Crystal & System & Functional & Remark & Calculated band gap [eV] \\
\hline
cesium bromide (CsBr) & thin (10-10)-oriented layer, approximately 13 Å thick & GW (G0W0 from r²SCAN) & doubtful & 6.37 \\